First-principles data

| Formula | Space group | Method | DOS near EF (about ±0.2 eV) [states/eV per atom] | Modulus of rigidity (Hill average) [GPa] | E_VRH [GPa] | Single-crystal elastic constant C11 [GPa] | Single-crystal elastic constant C12 [GPa] | Single-crystal elastic constant C13 [GPa] |
|---|---|---|---|---|---|---|---|---|
| Ag2CuSnSe4 | I-42m, #121 | DFT (PBEsol) | 0.506 | 14.42 | 40.10 | 68.48 | 53.23 | 57.36 |